Calculated properties

Q: What does transition-state theory on HSE06-D3(BJ)//r2SCAN+rVV10 give for the reaction CH3* + H* → CH4(g) (recombinative desorption) at two bonded surface atoms (In-CH3 and As-H) on otherwise clean InAs(110) surface (cell cross-section 1.57 nm² parallel to the surface) (remark: r2SCAN+rVV10 missed its lab check on barriers)?
A: The log10 of the rate coefficient for crossing the barrier, in s⁻¹, at 400 °C is 1.3, the log10 of the rate coefficient for crossing the barrier, in s⁻¹, at 550 °C is 3.4 and the log10 of the rate coefficient for crossing the barrier, in s⁻¹, at 700 °C is 4.9.

Q: What does hybrid DFT (HSE06) give for a Si dangling bond (backed by three Si, a centre of the Pb family) near the interface of SiO2/Si(110) interface (0.9 Å into the Si from interface 1, total charge 0, reaction: Si• + HCl → Si-Cl + H) (remark: one path at one site in one model; not checked against measurements)?
A: The reaction energy at infinite separation of reactants and products is 0.83 eV.

Q: What does DFT (r2SCAN) give for an O atom (bonded to 1 Ga and 2 Zn; 2.08 Å from the defect) at an O vacancy (charge 0; the missing O was bonded to 3 Ga; nearest metals Ga at 2.2 Å, Ga at 2.3 Å, Ga at 2.3 Å, Zn at 2.8 Å and Ga at 3.1 Å) in amorphous InGaZnO_x (In/Ga/Zn molar ratio 1/4/1) (remark: such values missed their lab check; a learned potential made the glass; includes a lasting rearrangement of the glass)?
A: The NQCC C_Q for ¹⁷O is 5.39 MHz and the EFG asymmetry parameter η is 0.57.

Task: estimate the DFT (r2SCAN) result for niobium diffusing by the vacancy mechanism in cubic HfN (Fm-3m, cubic) (Hf-substitutional, in a pair with V_Hf, rich limits at Δμi = 0 or zero vacancy formation energy, whichever is reached first, without other compounds) (remark: this method missed its lab check; diffusion in real samples may be far faster).
Answer: activation energy for diffusion including vacancy formation in the hafnium-rich limit 5.42 eV and activation energy for diffusion including vacancy formation in the nitrogen-rich limit 4.53 eV

Task: estimate the DFT (PBEsol) result for the band of the C-H stretch of CH3 bonded to C (the higher in wavenumber of 2 such; one mode per cell) at the reacting site before the step Et* + H* → C2H6 (earlier: C2H6 dissociates at a bond to H) on clean Mo(110) (cell covering 1.1 square nanometres) (remark: not checked against measurements).
Answer: out-of-plane IR intensity per cell 4.4 km/mol

Task: estimate the LC-ωPBE-D3(BJ)/SMD//B3LYP-D4 result for the aqueous-phase oxidation of Si(GeH3)(OH)F-GeH3 (a model cluster for SiGe) with H2O2 at the Si-Ge bond (with 3 extra water molecules treated explicitly, 1 mol L⁻¹ etchant, oxidation via a multistep mechanism) (remark: this method missed its lab check; ωB97M-V's barriers for Ge and SiGe are far above those from measured etch rates).
Answer: Δ‡G at 25 °C (greatest increase from the reactants or any preceding local minimum) 104.2 kJ mol⁻¹ and log10 of the Eyring rate constant per bond (s⁻¹) at 25 °C and 1 M etchant -5.5

Task: estimate the rev-vdW-DF2 result for the band of the rock of CH2 bonded to C and N (mixed with the rock of CH3 bonded to C; the lower in wavenumber of 2 such; 2 modes per cell) at the reacting site after the step O-H* + Hf(NEtMe)4 → O-Hf(NEtMe)3* + HNEtMe on OH/H-terminated Ge(100)-(2×1) (one of each per dimer, all OH on the same side of the dimer row) (cell covering 1.3 square nanometres) (remark: not checked against measurements; the product may have lower forms).
Answer: out-of-plane IR intensity per cell 2.3 km/mol

Task: estimate the rev-vdW-DF2 result for an ordered monolayer of the aminosilane C10H17NSi (O-H* + R-SiMe2(NMe2) → O-SiMe2R* + HNMe2, R = phenyl) on hydroxylated m-HfO2(-111), 2.3 terminal OH nm⁻² and 2.3 bridging OH nm⁻² (molecules packed at 2.29 per nm², 1 to a cell) (remark: this kind of calculation missed its lab check).
Answer: molecular layer thickness, taken as the vertical distance from the uncoated surface's top atom to the layer's top atom, H not counted 4.5 Å